DFT results

LDA gives the (11-20) surface of RuIrSi4 in R-3m (4.0 Å film) a work function of 4.87 eV.
SevenNet-0 (machine-learned potential) gives Sc₂YN₃ in P3̄m1 a bulk modulus of 190 GPa.
PBEsol gives ZrSiO₄ in F4̄3m a computed band gap of 5.01 eV. Experiment gives ZrSiO4 (phase not stated) a band gap of 6.5 eV.
PBE predicts that TaZr₂HfO₈ in I4̄2m (remark: doubtful: it includes the strain energy of another functional's geometry) has an energy of mixing from HfZr3O8 and HfTa3O8 in the I-42m structure of -1.038 meV/atom.
PBE gives BiGa (100) in P4/nmm (film thickness 7.0 Å) a mean distance to the nearest neighbour of 2.881 Å, a distance between the film's outermost nuclei of 4.769 Å and a shortest distance between two atoms of 2.858 Å.
PBEsol predicts that MoSiC₂ (112̄0) in P3m1 (film thickness 7.7 Å) has a surface energy of 2.17 J/m2.
LDA gives ZrSeTe in P3m1 a density of states within about 0.2 eV of the Fermi level of 0.268 states/eV per atom and a mean Fermi velocity of 4.249 10⁵ m/s.
SCAN predicts that a Sc dopant on a vanadium site (Sc_V) in rock-salt VC (sublattice concentration 1/16) (remark: doubtful: it includes the strain energy of another functional's geometry) has a substitution energy of 0.10 eV.
AM05 predicts that the (100) surface of anatase-type ZrO2 in I41/amd (6.0 Å film) (remark: doubtful: it includes the strain energy of another functional's geometry) has a surface energy of 0.95 J/m2. Measurements on ZrO2 (monoclinic, P21/c) find a mean surface energy of 3.4 J/m² (surface enthalpy, anhydrous surface, averaged over facets, calorimetry on nanoparticles).
PBEsol predicts that PdPtCo₂Si₄ in Pm has a density of states within about 0.4 eV of the Fermi level of 0.274 states/eV per atom.
PBEsol gives RuHfSr₂O₆ in I4/m (remark: doubtful: it includes the strain energy of another functional's geometry) an energy of mixing from SrRuO3 and SrHfO3 in the I4/mcm structure of -5.809 meV/atom.
revPBE gives WCo3 in Pm-3m a density of states within about 0.2 eV of the Fermi level of 0.970 states/eV per atom, a mean Fermi velocity of 2.047 10⁵ m/s and a largest spin moment on one atom of 0.000 μB.